Calculated properties

r²SCAN+rVV10 gives Ar(111)/Ta$_2$O$_5$(100) a work of interfacial separation of 0.151 J/m2, a shortest distance across the interface of 3.30 angstrom and an interfacial dipole shift of -0.0828 eV.